## RuNb₂Ta in F-43m
PBEsol results
density of electronic states g(E) within roughly 0.2 eV on either side of the Fermi level: 0.587 states/eV per atom
average v_F: 5.103 10⁵ m/s
arithmetic mean of the Voigt and Reuss shear moduli: 96.95 GPa
E_Hill: 255.1 GPa
elastic constant C11: 402.8 GPa
elastic constant C12: 144.7 GPa

## Rh₂Ni in Immm
WC results
density of electronic states g(E) within roughly 0.2 eV on either side of the Fermi level: 1.705 states/eV per atom
average v_F: 2.690 10⁵ m/s

## Sn₃CdTeSSe₂ in Amm2
MGGAC results
density of electronic states g(E) within roughly 0.2 eV on either side of the Fermi level: 0.069 states/eV per atom

## Ti2Mn3Fe in R-3m
r²SCAN results
remark: doubtful
density of electronic states g(E) within roughly 0.2 eV on either side of the Fermi level: 0.521 states/eV per atom
near-E_F spin polarization: 49.55 %
largest single-site spin moment (m_max): 2.216 μB

## Ga₂Ni₂YMg in P-3m1
r²SCAN results
density of electronic states g(E) within roughly 0.2 eV on either side of the Fermi level: 0.583 states/eV per atom
orientationally averaged unscreened plasma frequency: 5.450 eV
bare in-plane plasma frequency ω_p,ab: 6.078 eV
c-axis Drude plasma frequency: 3.903 eV
ρ_0λ averaged over transport directions: 10.10 10⁻¹⁶ Ω m²
basal-plane ρλ: 8.559 10⁻¹⁶ Ω m²

## Mo2N in P-31m
HSE06 results
density of electronic states g(E) within roughly 0.2 eV on either side of the Fermi level: 0.475 states/eV per atom

## SrNi2Ge in P63/mmc
r²SCAN results
density of electronic states g(E) within roughly 0.2 eV on either side of the Fermi level: 0.591 states/eV per atom

## ScZrRuZn in F-43m
r²SCAN results
density of electronic states g(E) within roughly 0.2 eV on either side of the Fermi level: 0.663 states/eV per atom
orientationally averaged unscreened plasma frequency: 4.049 eV
ρ_0λ averaged over transport directions: 12.30 10⁻¹⁶ Ω m²

## CuBiO₄ in Cmmm, +1% biaxial strain in the (001) plane, other dimensions held
HSE06 results
density of electronic states g(E) within roughly 0.2 eV on either side of the Fermi level: 0.223 states/eV per atom
strain-induced change in total energy: 2.628 meV per atom
direction-averaged in-plane stress σ_ip (positive for tension): 3.565 GPa

## Ni₂LaCaSi₄ in Amm2
r²SCAN results
density of electronic states g(E) within roughly 0.2 eV on either side of the Fermi level: 0.396 states/eV per atom

## auricupride (Cu₃Au)
SCAN results
density of electronic states g(E) within roughly 0.2 eV on either side of the Fermi level: 0.247 states/eV per atom
average v_F: 8.937 10⁵ m/s

## AlZnY₂ in Fm-3m
OFR2 results
density of electronic states g(E) within roughly 0.2 eV on either side of the Fermi level: 0.592 states/eV per atom
average v_F: 3.817 10⁵ m/s

## PtSeTe in P-3m1, -2.25% uniaxial strain along [1-100], other dimensions held
rVV10 results
density of electronic states g(E) within roughly 0.2 eV on either side of the Fermi level: 0.421 states/eV per atom
strain-induced change in total energy: 5.712 meV per atom
σ (uniaxial, tension positive): -3.450 GPa

## GaZn₃Ba in I4mm
HISS+SOC results
density of electronic states g(E) within roughly 0.2 eV on either side of the Fermi level: 0.431 states/eV per atom

## V₃Ta₂TiC₃ in P3m1
optPBE-vdW results
density of electronic states g(E) within roughly 0.2 eV on either side of the Fermi level: 0.634 states/eV per atom

## L12 Rh₃Sc
PBEsol results
density of electronic states g(E) within roughly 0.2 eV on either side of the Fermi level: 0.925 states/eV per atom
average v_F: 3.970 10⁵ m/s

## PtSnSb in Pmn21
PBEsol results
density of electronic states g(E) within roughly 0.2 eV on either side of the Fermi level: 0.320 states/eV per atom
arithmetic mean of the Voigt and Reuss shear moduli: 34.45 GPa
E_Hill: 93.09 GPa
orientationally averaged unscreened plasma frequency: 4.773 eV
ρ_0λ averaged over transport directions: 18.30 10⁻¹⁶ Ω m²
Voigt-Reuss-Hill Poisson ratio ν_VRH: 0.351

## TaHf₂Se₄Te₂ in P3m1
rVV10 results
density of electronic states g(E) within roughly 0.2 eV on either side of the Fermi level: 0.400 states/eV per atom

## CaMg2Au3 in P4/mmm
WC results
density of electronic states g(E) within roughly 0.2 eV on either side of the Fermi level: 0.360 states/eV per atom

## elemental gallium in Cmcm, at 3 GPa
LDA+SOC results
density of electronic states g(E) within roughly 0.2 eV on either side of the Fermi level: 0.363 states/eV per atom
average v_F: 14.77 10⁵ m/s

## SnTi₃ in Pm-3m, +1% uniaxial strain along [111], other dimensions held
HSEsol results
density of electronic states g(E) within roughly 0.2 eV on either side of the Fermi level: 0.826 states/eV per atom
strain-induced change in total energy: 1.507 meV per atom
σ (uniaxial, tension positive): 2.683 GPa

## NbZrSi₂As₂ in P4mm
HSE06 results
density of electronic states g(E) within roughly 0.2 eV on either side of the Fermi level: 0.210 states/eV per atom

## TiHf₂Te₆ in P-3m1
r2SCAN+rVV10+SOC results
density of electronic states g(E) within roughly 0.2 eV on either side of the Fermi level: 0.312 states/eV per atom

## AlCu₂Sc₃ in P4/mmm
r2SCAN-L results
density of electronic states g(E) within roughly 0.2 eV on either side of the Fermi level: 0.632 states/eV per atom